Crystal & System & Theory & Remark & Result \\
\hline
B substituting for Si at the coincidence interface of C54 TiSi2(001) with Ta-terminated WC-type TaN(0001) & one solute atom per 1.38 nm², matched at 7:19 surface cells, rotated by 4.2°, TaN strained by -1.2% and -1.8%, with a the shortest axis and c the longest & DFT-r2SCAN & not checked against measurements; an idealized interface, with no sites tried inside the TaN; the host has moments that may be an artifact; the conductor would break within itself first & FS segregation energy on the TaN side of the fracture with respect to substitutional solute in bulk TiSi$_2$ (negative favors segregation) -0.98 eV \\
Si substituting for Ti at the coincidence interface of C54 TiSi2(001) with bcc Ta(110) & one antisite atom per 1.18 nm², matched at 6:15 surface cells, rotated by 10.7°, Ta strained by 1.6% and 0.2%, with a the shortest axis and c the longest & DFT-r2SCAN & not checked against measurements; an idealized interface, with no sites tried inside the Ta; the conductor would break within itself first & free-surface segregation energy from a substitutional site in bulk TiSi2 (negative if bound) (antisite atom on the Ta fracture surface) -4.37 eV \\
B substituting for Si at the metastable form of the coincidence interface of C54 TiSi2(001) with N-terminated wurtzite AlN(000-1) & one solute atom per 0.79 nm², matched at 4:9 surface cells, rotated by 0.1°, AlN strained by 2.5% and 1.9%, with a the shortest axis and c the longest & DFT-r2SCAN & not checked against measurements; an idealized interface, with no sites tried inside the AlN; the clean interface may be only metastable; the conductor would break within itself first; includes a transfer of charge that parted faces wouldn't have & FS segregation energy on the AlN side of the fracture with respect to substitutional solute in bulk TiSi$_2$ (negative favors segregation) -4.08 eV \\